Simulation summary

GaSc2N3 [Cmc21], (100) face, 10.7 Å thick film | PBEsol | surface formation energy 1.58 J/m²